compound, system, functional, remark, result
clean Ru(0001), "band of the Si-C stretch of CH3 bonded to Si (mixed with the rock of CH3 bonded to Ru and Si; one mode per cell) at the reacting site before the step Cl* + SiMe3* → SiMe3Cl (earlier: SiMe3Cl dissociates at its bond to Cl), 1.0 nm² cell", r2SCAN+rVV10, not checked against measurements, IR band intensity per simulation cell (electric field along the surface normal) 2.4 km/mol
clean Si(001)-2×1, "band of the Si-C stretch of CH3 bonded to Si (mixed with the wag of SiH2 bonded to C and Ge; one mode per cell) at the reacting site after the step SiH3CH3(g) → SiH2CH3* + H* (at neighbouring atoms of two dimers in one row (bare Ge and bare Ge)), 2.4 nm² cell", rev-vdW-DF2, the product may have lower forms, mean bond distance of the stretching bonds 1.883 angstrom
"InGaZnO4 (amorphous, quench rate = 270 K/ps)", "Ga atom (bonded to 4 O at 1.79 to 1.87 Å), defect-free, quenched sample 4", HSE06 on r2SCAN geometries, such values missed their lab check; a learned potential made the glass, C_Q(⁷¹Ga) -18.1 MHz
the reaction Rh(cod)Cp(g) + 35/2 H2(g) → Rh(s) + 13 CH4(g), "cod: 1,5-cyclooctadiene", rev-vdW-DF2, "this method missed its lab check, putting depositions too far uphill", "electronic energy change of the reaction, ΔE -13.93 eV; reaction free energy at 200 °C with each gas at 1 bar -9.24 eV; reaction free energy at 300 °C with each gas at 1 bar -8.79 eV; reaction free energy at 400 °C with each gas at 1 bar -8.28 eV"
α-cristobalite SiO2(101) with 4.9 single silanols per nm², "C atom (in C8H14HfNO; bonded to H, 2 C and Hf; one of 5 alike) of the adsorbed product of the step O-Hf(C5H5)(NMe2)2* + MeOH → O-Hf(C5H5)(NMe2)(OMe)* + HNMe2 (earlier: HfCp(NMe2)3 binds at O-H and loses NMe2 as HNMe2), coverage 0.61 per nm²", r2SCAN ΔSCF on r2SCAN+rVV10 geometries, not checked against measurements; the product may have lower forms, "C 1s binding energy shift relative to C bonded to H, 2 C and Hf in gas-phase HfCp(NMe2)3 0.34 eV; initial-state part of the C 1s shift (relative to C bonded to H, 2 C and Hf in gaseous HfCp(NMe2)3) 0.78 eV; final-state (screening) part of the C 1s shift (relative to C bonded to H, 2 C and Hf in gaseous HfCp(NMe2)3) -0.44 eV"
clean Ta(110), "ordered monolayer of the phosphonic acid C4H11O3P (R-PO(OH)2 → RPO3H* + ½ H2, R = butyl), 4.35 molecules per nm², 1 per cell", optB88-vdW on rev-vdW-DF2 geometries, this kind of calculation missed its lab check; such changes were mostly too negative; noisy by about 0.05 eV, work function change upon coating -2.45 eV
Sc-doped anatase TiO2 (3 Sc substituting for Ti and 1 interstitial Sc per 12 formula units), "lowest arrangement found, stress-free", DFT (PBEsol), the same calculation in r2SCAN+rVV10 missed its lab check; the rutile cell can't hold a distortion that may lower it; these methods wrongly put other TiO2 phases below rutile, E_rel (rutile reference) -97.4 meV per formula unit
beta-Si3N4, "Ti_Si-H_i pair, charge +1, C1 symmetry", PBEsol at r2SCAN's lattice, -, bond length r(H–N) in the defect centre 1.101 angstrom; d(H···N) from the defect H to the closest acceptor it faces 1.591 angstrom
C54-TiSi2, "Ni_Ti-V_Ti pair, in the lowest form on its migration path", DFT (r2SCAN), not checked against measurements, relaxation volume -9.8 Å3
adsorbed NbCl5 on clean anatase-TiO2(101), "coverage 0.86 per nm², reacted: split into NbCl4 (on O and Ti) and Cl (on Ti), 1 Nb-Cl bond opened", r2SCAN+rVV10, not checked against measurements; other products may be lower, reactive adsorption energy from the gas (negative if exothermic) -2.51 eV
clean GaN(10-10), "surface N atom (bonded to 3 Ga, and to Si of the adsorbate; 0.2 Å above the adsorbate-free surface's top heavy atom) beside reacted SiMe3(NMe2) (split into C4H12NSi (on Ga and N) and CH3 (on Ga)), coverage 1.01 per nm²", r2SCAN on r2SCAN+rVV10 geometries, other products may be lower, net Bader charge of the nitrogen atom in the ground state -1.87 e; q_Bader(N) with the core hole (hole charge included) -1.50 e
NH3 adsorbed on Al-terminated γ-TiAl(110), -, rev-vdW-DF2, -, "ΔZPE_ads 0.1 eV; net Bader charge of the adsorbate -0.06 e; work-function difference between the surface with and without the adsorbate, one adsorbate per 1.37 nm² -0.71 eV; highest-frequency harmonic mode of the adsorbate 3420 1/cm"